GGA-PBEsol gives monoclinic SrZrCo$_4$Ge$_4$ (C2/m, no. 12) a formation energy of -0.47 eV/atom.